With PBEsol, we obtain for Zn/Ta co-substituted wurtzite AlN with cation-site fractions of 33.3% Zn and 16.7% Ta (stress-free, one quasi-random Al24Zn16Ta8N48 cell) (remark: linear only in small strains) a longitudinal sound velocity v_33^D of 6.48 km/s.
With PBEsol, we obtain for Mg/Zr co-substituted wurtzite AlN with cation-site fractions of 8.33% Mg and 8.33% Zr ((0001) film at 0% biaxial strain, one quasi-random Al40Mg4Zr4N48 cell) (remark: not checked against measurements) a longitudinal sound velocity v_33^D of 9.51 km/s.
With PBEsol, we obtain for Sc-substituted wurtzite AlN (33.3% of all cation sites) with substitution limited to every second c-plane cation layer (stress-free, Al32Sc16N48 cell) a longitudinal sound velocity v_33^D of 8.69 km/s.
With r2SCAN+rVV10, we obtain for Sc-doped wurtzite GaN with Sc on 16.7% of cation sites ((0001) film at +2% biaxial strain, one quasi-random Ga40Sc8N48 cell) (remark: not checked against measurements) a longitudinal sound velocity v_33^D of 7.31 km/s.
With PBEsol, we obtain for Ca/Hf co-substituted wurtzite GaN with cation-site fractions of 8.33% Ca and 8.33% Hf (stress-free, one quasi-random Ga40Ca4Hf4N48 cell) (remark: not checked against measurements) a longitudinal sound velocity v_33^D of 6.87 km/s.
Calculations on wurtzite Al0.67Sc0.33N with Ga on 33.3% of the cation sites (stress-free, one quasi-random Sc16Al16Ga16N48 cell) with r2SCAN+rVV10 yield a longitudinal sound velocity v_33^D of 7.83 km/s.
Calculations on Sc-doped wurtzite GaN with Sc on 4.17% of cation sites (stress-free, one quasi-random Ga46Sc2N48 cell) with PBEsol (remark: not checked against measurements) yield a longitudinal sound velocity v_33^D of 7.82 km/s.
Calculations on wurtzite AlN with Ca on 16.7% of the cation sites and Si on 16.7% of the cation sites ((0001) film at 0% biaxial strain, one quasi-random Al32Ca8Si8N48 cell) with r2SCAN (remark: not checked against measurements) yield a longitudinal sound velocity v_33^D of 9.60 km/s.
Calculations on Al0.75Sc0.25N:P (wurtzite, 8.33% of anion sites substituted) (stress-free, one quasi-random Al36Sc12P4N44 cell) with r2SCAN+rVV10 yield a longitudinal sound velocity v_33^D of 9.32 km/s.
With LDA, we obtain for columnar-ordered Sc-substituted wurtzite GaN (Sc on 41.7% of cation sites, filled columns parallel to the c axis) (stress-free, Ga28Sc20N48 cell) (remark: not checked against measurements) a longitudinal sound velocity v_33^D of 7.00 km/s.
Calculations on La-substituted wurtzite AlN (16.7% of all cation sites) with substitution limited to every second c-plane cation layer (stress-free, Al40La8N48 cell) with r2SCAN+rVV10 yield a longitudinal sound velocity v_33^D of 8.92 km/s.
With r2SCAN+rVV10, we obtain for wurtzite GaN with Sc on 33.3% of the cation sites ((0001) film at 0% biaxial strain, one quasi-random Ga32Sc16N48 cell) (remark: not checked against measurements) a longitudinal sound velocity v_33^D of 7.12 km/s.